First-principles data

Mo₄S₃Se₂Te₃ (P3m1) was studied in SCAN+rVV10, where its V/N equals 21.2 Å^3/atom.

NbTa (Cmmm) was studied in hybrid DFT (HSE06), where its V/N equals 17.9 Å^3/atom.